DFT results

compound, space group, case, functional, result, experiment
Sn3Ge5, P3m1, -, PBEsol, average volume per atom 27.1 Å³ per atom, -
RbWP2F, "P4/mmm, #123", -, PET-MAD-S 1.6 (machine-learned potential), average volume per atom 19.8 Å³ per atom, -
cesium rubidium oxide (CsRbO), "F-43m, #216", "(001) in-plane biaxial strain of -1.5%, no out-of-plane cell relaxation", PBE, electron effective mass 0.34 m0, -
ReMoS2Se2, P3m1, -, PBE+D3(BJ), crystal density 7.686 g/cm^3; avg. NN distance rNN 2.438 Å; a 3.186 Å; c 12.39 Å; mean distance between the rhenium site and the 6 closest atoms 2.471 Å, -
barium manganese antimonide (BaMnSb2), "I4/mmm, #139", -1% (001) biaxial strain, PET-OMat-S (machine-learned potential), energy difference ΔE with respect to the unstrained lattice 0.860 meV atom⁻¹; average in-plane stress (tensile positive) -0.443 GPa, -
sodium silver telluride (NaAgTe), "P4/nmm, #129", -, LDA, C13 28.32 GPa; C33 54.70 GPa; C44 10.05 GPa; Poisson's ratio (Voigt–Reuss–Hill average) 0.338; vL (polycrystal) 3.070 km s⁻¹; transverse elastic wave velocity in the polycrystal 1.519 km s⁻¹, -
manganese dioxide, "P42nm, #102", at 8 gigapascals, r2SCAN, a 4.341 Å; c 2.837 Å; crystal density 5.401 g/cm^3; avg. NN distance rNN 1.846 Å; shortest bond length from Mn to its first coordination sphere 1.846 Å; longest Mn–neighbour distance in the first coordination sphere 1.870 Å, "MnO2 (pyrolusite, P42/mnm) at ambient pressure: density = 5 g/cm³ (specific gravity)"
intermetallic TaWMo, "Fmm2, #42", +1.6% (001) biaxial strain, LDA, N(E) within ~0.2 eV of EF 0.477 states/eV per atom; Fermi velocity averaged over the Fermi surface 7.778 10⁵ m/s; energy difference ΔE with respect to the unstrained lattice 10.39 meV atom⁻¹; average in-plane stress (tensile positive) 6.342 GPa, -
intermetallic CuCoPtNi, "Pmmm, #47", "(100) in-plane biaxial strain of +1.5%, no out-of-plane cell relaxation", LDA, magnetic moment 0.66 μ_B/atom, -
intermetallic WNb, "Pm-3m, #221", using the WMo cell parameters, LDA, calculated bandgap energy 0.00 eV, -
magnesium zinc oxide (Mg4ZnO5), "I4/m, #87", -, HSE06@PBE, calculated bandgap energy 4.98 eV, -
Ag2SeP, "R-3m, #166", -, PBE, average volume per atom 19.5 Å³ per atom, -